Calculated properties

1. the gas-phase reaction Rh(C2H4)2(acac) → Rh(C2H4)2 + acac, acac: acetylacetonate: ωB97M(2)//PBE0-D3(BJ) (remark: not checked against measurements) ΔHr(T = 298 K) 390.9 kJ/mol
2. dissociative electron attachment to gas-phase GeClBr2 yielding GeClBr⁻ + Br: r2SCAN-D4//ωB97X-D3(BJ) (remark: not checked against measurements) thermochemical threshold at 0 K 0.05 eV
3. adsorbed SiI4 on unpassivated Ge(100) with a p(2×2) buckled-dimer reconstruction, coverage 0.78 per nm², reacted: split into SiI2 (on Ge) and 2 × I (on Ge), 2 I-Si bonds opened: RPBE-D3//r2SCAN+rVV10 (remark: the same calculation in r2SCAN+rVV10 missed its lab check; other products may be lower) reactive adsorption energy from the gas (negative if exothermic) -2.56 eV
4. Hf(NMe2)4 adsorbed on Ru(0001), with a full layer of H in fcc hollows, non-dissociative adsorption, θ = 0.99 nm⁻²: r2SCAN+rVV10 (remark: partly dissociated, with a bond stretched by over 18%; a bond of the surface opens) shortest Hf(adsorbate)-Ru(surface) bond length 3.09 Å, shortest N(adsorbate)-H(surface) bond length 1.03 Å, largest change in hafnium-nitrogen bond length on adsorption 0.482 Å, largest change in carbon-nitrogen bond length on adsorption 0.027 Å, largest change in carbon-hydrogen bond length on adsorption -0.012 Å
5. gaseous nBuOH, name: 1-butanol: ωB97M-V//ωB97X-D3(BJ) ΔE for cation relaxation from the neutral equilibrium structure to a rearranged structure -0.92 eV
6. niobium nitride [P-6m2], H_i diffusion, H at the maximum of the energy profile for [001] diffusion, neighboring 1 N: DFT-r2SCAN energy ħω of the lower of the two H modes transverse to the diffusion path (frozen lattice) 137 meV, ħω of H (stiffer of two modes perpendicular to the path, fixed host) 280 meV
7. α-quartz SiO2 [P3221], C on O's site next to Ge on Si's site, charge 0, spin 1, about C1 symmetry, nucleus: O with 2 Si at 1.61 to 1.62 Å, 2.75 Å from the atom with the most spin: DFT-HSE06 ¹⁷O HFC principal value Aii (lowest in magnitude) -9.59 MHz, ¹⁷O A-tensor eigenvalue of intermediate magnitude -10.4 MHz, ¹⁷O A-tensor eigenvalue of largest magnitude -16.6 MHz, core-polarization contribution to the ¹⁷O isotropic hyperfine coupling constant 1.75 MHz
8. O2 interstitial in melt-quenched amorphous InGaZnO4 (quench rate: 3 K/ps), charge -2, as a peroxide ion, with O bonded to Zn at 2.04 Å, Zn at 2.20 Å, Zn at 2.30 Å, and O bonded to Ga at 2.09 Å, In at 2.21 Å: DFT-r2SCAN (remark: a learned potential made the glass) O–O bond distance 1.490 Å, highest defect-mode frequency in the harmonic, fixed-host approximation 854 1/cm, avg. Bader charge per atom of that O -0.71 e
9. diamond (carbon), substitutional S (S_C), N_defect = 1e20 cm^-3, charge state +2, free-carrier scattering omitted: HSE06 (partly with r2SCAN force constants) + T-matrix and Boltzmann transport (remark: the same calculation in r2SCAN missed its lab check on dopants that give free carriers; from a small supercell, whose images affect the defect strongly) average inverse relaxation time for phonon-defect scattering at 4 THz 0.14 ns⁻¹, average inverse relaxation time for phonon-defect scattering at 6 THz 0.81 ns⁻¹, average inverse relaxation time for phonon-defect scattering at 8 THz 3.2 ns⁻¹, average inverse relaxation time for phonon-defect scattering at 12 THz 53 ns⁻¹, average inverse relaxation time for phonon-defect scattering at 16 THz 150 ns⁻¹, average inverse relaxation time for phonon-defect scattering at 24 THz 74 ns⁻¹
10. 3C-SiC (F-43m) with Te on 3.7% of the Si sites (1.8×10²¹ cm⁻³), periodic array of neutral dopants, at the undoped r2SCAN lattice, site symmetry -43m, no spin-orbit coupling: HSE06 on r2SCAN geometries (remark: this method missed its lab check; another form is close in energy, and other methods may prefer it) optical effective mass m*_opt from rigidly filling the undoped host's conduction band with as many electrons 0.413 mₑ, unscreened Drude plasma frequency of the pure host with equivalent rigid-band electron doping 3.46 eV
11. Mo/Si(100)-p(2×2) (single adatom, clean surface with buckled dimers): HSE06+D3(BJ)//r2SCAN+rVV10 (remark: the same calculation in r2SCAN+rVV10 missed its lab check on metal adatoms; it lies within the top layers, so is no ordinary adatom; D3's coefficients switch near this geometry) E_ads (vs. isolated atom, negative = bound) -3.908 eV
12. neutral Cl atom interacting with a neutral I atom in vacuum, lowest state found, V(r)/(Z_1Z_2e²/4πε_0r): scalar-relativistic r2SCAN (remark: not checked against measurements) screening function at r = 2 Å -0.000166, screening function at r = 2.2 Å -0.000387
13. B20 AlPt: optB88-vdW//rev-vdW-DF2 (remark: not checked against measurements) harmonic-level free energy change on formation from the elements at 200 °C -1.035 eV/atom, harmonic-level free energy change on formation from the elements at 300 °C -1.032 eV/atom, harmonic-level free energy change on formation from the elements at 400 °C -1.029 eV/atom
14. Ir(111) with 1.0 O per nm² on its terrace, etch step *IrO + *O → IrO2(g) (the Ir is an adatom, and takes O from the terrace), 1.02 nm² cell: r2SCAN+rVV10 zero-point correction to the activation barrier -0.02 eV
15. Si dangling bond with three Si back-bonds near the SiO2/Si0.75Ge0.25(001) interface, the Si0.75Ge0.25 strained to Si, 0.8 Å into the Si0.75Ge0.25 from interface 2, total charge 0, reaction: Si• + HF → Si-F + H: DFT-HSE06 (remark: one path at one site in one model; the released atom ends up bonded, not free; the products have a lower arrangement; not checked against measurements) backward barrier 1.36 eV, reaction energy ΔEr (EFS − EIS) -0.27 eV
16. zinc-blende CdS [F-43m], Mo on Cd's site: DD-RSH-CAM nearest-neighbour Mo–S distance, charge state +2 2.30 Å, off-centre displacement of the Mo atom at charge +2 0.04 Å, nearest-neighbour Mo–S distance, charge state +1 2.39 Å, off-centre displacement of the Mo atom at charge +1 0.09 Å, nearest-neighbour Mo–S distance, charge state 0 2.47 Å, off-centre displacement of the Mo atom at charge 0 0.04 Å
17. conversion of surface-bound cyclo[C(CH3)CH2CH2CH2CH] to surface-bound cyclo[C(CH3)CH2CH2CHCH] and one hydrogen adatom on the scandium/silicon-terminated (010) face of ScSi (cell edges c < a < b): rev-vdW-DF2 (remark: not checked against measurements; the program warned about an electronic state) reaction energy E_rxn, non-interacting separate adsorbates -0.21 eV
18. monoclinic hafnium oxide [P21/c], Fe on the Hf site (Fe_Hf), q = +1, S = 5/2, approximately C1 symmetry: DD-PBE0 on HSE06 geometries summed spin population Σρ(Fe) 3.65 electrons, summed spin population Σρ(Hf) 0.00 electrons, summed spin population Σρ(O) 1.35 electrons
19. amorphous In-Ga-Zn oxide (In:Ga:Zn = 1:4:1), Ga atom (neighbours O at 1.78, 1.81 and 1.87 Å; nearest metal Ga at 2.90 Å; 1.55 Å from the defect) at an O vacancy (charge +1; the missing O was bonded to 1 In and 2 Ga; nearest metals Ga at 1.5 Å, Ga at 1.8 Å, In at 2.2 Å, Ga at 3.4 Å and In at 3.4 Å): LAK on r2SCAN geometries (remark: not checked against measurements; a learned potential made the glass; the isotropic part lacks core polarization; this form is never the stable one in HSE06) Ga-69 isotropic HFCC 762 MHz, principal value of A(⁶⁹Ga) with the smallest magnitude 702 MHz, ⁶⁹Ga hyperfine coupling Ayy (intermediate-magnitude principal value) 709 MHz, ⁶⁹Ga hyperfine principal value (largest in magnitude) 874 MHz
20. BaTiO3(001) thin-film capacitor (polar tetragonal P4mm phase) with Co-terminated CoAl(001) electrodes at zero bias (short circuit), 16 cation planes thick, ending in TiO2 below and BaO above, CsCl-type CoAl strained to fit the film, abrupt single-domain model, at the bottom electrode: RPBE on r2SCAN+rVV10 geometries (remark: the same calculation in r2SCAN+rVV10 missed its lab check; carriers spilled into the film in r2SCAN+rVV10, so barriers and fields reflect a pinned band edge, not the interface; sensitive to spin; includes any change in the interface's bonding) n-type SBH difference between polarization states (away from minus toward the electrode) 0.56 eV
21. reaction of NH2OH, via its O atom, with the SiO2 cluster model SiF3-OSi(OH)3 that breaks the Si–O bond in aqueous solution, 1 M etchant, 3 more waters treated explicitly, associative channel: B3LYP-D4/C-PCM (remark: this method missed its lab check; a lower path may exist) Gibbs free energy rise ΔG (25 °C, between the two barrier-defining points of ωB97M-V) 51.1 kJ/mol
22. IrO⁻ formation through loss of neutral OH in DEA to gaseous IrO(OH): B2GP-PLYP-D3(BJ)//ωB97X-D3(BJ) (remark: not checked against measurements) thermochemical threshold at 0 K 2.65 eV
23. amorphous In-Zn-O with In:Zn = 1:1, In atom (bonded to 5 O and 1 H; to 6 O without the defect; 1.98 Å from the defect) at an O vacancy holding one H (charge +1; as H on metal; the missing O was bonded to 3 In and 1 Zn; nearest metals Zn at 1.9 Å, In at 2.2 Å, In at 2.6 Å, In at 2.7 Å and Zn at 2.7 Å): LAK on r2SCAN geometries (remark: such values missed their lab check, which had only other elements; a learned potential made the glass) ¹¹⁵In quadrupole coupling C_Q (eQV_zz/h) -115 MHz
24. isolated neutral Re–Re atom pair, energetically most favorable electronic state identified: scalar-relativistic r2SCAN energy difference ΔE between the second-lowest and lowest electronic configurations found at a separation of 1.6 Å 0.13 eV, energy difference ΔE between the second-lowest and lowest electronic configurations found at a separation of 1.8 Å 0.14 eV, energy difference ΔE between the second-lowest and lowest electronic configurations found at a separation of 2 Å 0.12 eV